| Crystal | Symmetry | Method | Result | observed |
|---|---|---|---|---|
| BiSc2O2 | I4/mmm | r²SCAN | net magnetic moment 0.0 μB/atom | - |
| Cu3Se2S | Cmcm, no. 63 | HSE | free path beyond which half of the heat is carried at 300 K by the Boltzmann equation in HSE06 9.4 nm; share of the heat-carrying phonons' scattering that is by four-phonon collisions at 300 K by the Boltzmann equation in HSE06 29.0 % | - |
| CaVP2O7 | P-1 | r2SCAN+U | formation energy -2.8 eV/atom | - |
| Ba3P14 | P21/c, no. 14 | r²SCAN | lattice thermal conductivity along a at 300 K by the Boltzmann equation in r2SCAN 0.84 W/(m K); lattice thermal conductivity along b at 300 K by the Boltzmann equation in r2SCAN 0.60 W/(m K); lattice thermal conductivity along c at 300 K by the Boltzmann equation in r2SCAN 0.70 W/(m K); free path beyond which half of the heat is carried at 300 K by the Boltzmann equation in r2SCAN 14.6 nm; mean lattice thermal conductivity with one isotope of each element at 300 K by the Boltzmann equation in r2SCAN 0.71 W/(m K); share of the heat-carrying phonons' scattering that is by four-phonon collisions at 300 K by the Boltzmann equation in r2SCAN 10.1 % | - |
| ScMoGe | P-62m, no. 189 | r²SCAN | density 6.76 g/cm³; energy above competing phases 167 meV/atom; cohesive energy 4.96 eV/atom; states at Fermi level 0.51 per eV per atom | - |
| La6HfO12 | R-3 | r²SCAN | net magnetic moment 0.1 μB/atom | - |
| TlBiSe2 | R-3m, no. 166 | derived from AMSET without the carriers' screening of phonons (r2SCAN's bands fitted to HSE06's, with spin-orbit coupling), and from the phonons' Boltzmann equation (r2SCAN+rVV10) | peak figure of merit with electrons at 600 K for the lattice scaled from 300 K 0.609 | - |
| CuInAl4S8 | R3m, no. 160 | r²SCAN | volume 18 Å³/atom | - |
| DyAgO2 | R-3m, no. 166 | r²SCAN | lattice thermal conductivity along a at 300 K by the Boltzmann equation in r2SCAN 11.39 W/(m K); lattice thermal conductivity along b at 300 K by the Boltzmann equation in r2SCAN 11.39 W/(m K); lattice thermal conductivity along c at 300 K by the Boltzmann equation in r2SCAN 13.08 W/(m K); free path beyond which half of the heat is carried at 300 K by the Boltzmann equation in r2SCAN 49.1 nm; mean lattice thermal conductivity with one isotope of each element at 300 K by the Boltzmann equation in r2SCAN 12.04 W/(m K); share of the heat-carrying phonons' scattering that is by four-phonon collisions at 300 K by the Boltzmann equation in r2SCAN 26.3 % | - |
| Mg3NiRh2 | Cmmm, no. 65 | GGA-PBEsol | shear modulus 59 GPa; Young's modulus 152 GPa | - |
| CaGdAlO4 | I4mm, no. 107 | HSE | calculated least direct gap 4.98 eV | CaGdAlO4 (I4/mmm): band gap 4.5 eV (single crystal) |
| Ca2La2MgTi3O12 | P1, no. 1 | HSE | electronic permittivity 4.62; lowest optical vibration at Γ 82 cm⁻¹; highest vibration at Γ, with the longitudinal shift 793 cm⁻¹ | - |
| orthorhombic Bi2Se3 | Pnma, no. 62 | HSE06, with r2SCAN's spin-orbit correction | calculated band gap in the photodiode 1.03 eV | - |
| K2NaInSb2 | Cmce, no. 64 | r2SCAN+rVV10 | formation energy -0.6 eV/atom | - |
| HfZr2N3 | P-3m1, no. 164 | the Boltzmann equation for a metal (on r2SCAN's electron-phonon coupling, with PBEsol's spin-orbit correction) | mean free path of electrons at 300 K in r2SCAN, with any correction for spin-orbit coupling 4.5 nm; phonon-limited resistivity at 300 K in r2SCAN, with any correction for spin-orbit coupling 17.33 μΩ cm; resistivity at 300 K of a square wire 8 nm wide in r2SCAN, with any correction for spin-orbit coupling 25.7 μΩ cm; Drude lifetime of the electrons at 300 K in r2SCAN, with any correction for spin-orbit coupling 4.3 fs; ratio of the highest to the lowest resistivity by direction in r2SCAN, with any correction for spin-orbit coupling 1.07; phonon-limited resistivity at 300 K along the best direction in r2SCAN, with any correction for spin-orbit coupling 16.94 μΩ cm | - |
| ordered Mg0.25Zn0.75O | Cm, no. 8 | r2SCAN+rVV10 | lattice thermal conductivity along a at 300 K by the Boltzmann equation in r2SCAN 26.47 W/(m K); lattice thermal conductivity along b at 300 K by the Boltzmann equation in r2SCAN 31.41 W/(m K); lattice thermal conductivity along c at 300 K by the Boltzmann equation in r2SCAN 25.63 W/(m K); free path beyond which half of the heat is carried at 300 K by the Boltzmann equation in r2SCAN 99.0 nm; mean lattice thermal conductivity with one isotope of each element at 300 K by the Boltzmann equation in r2SCAN 30.21 W/(m K); share of the heat-carrying phonons' scattering that is by four-phonon collisions at 300 K by the Boltzmann equation in r2SCAN 9.0 % | - |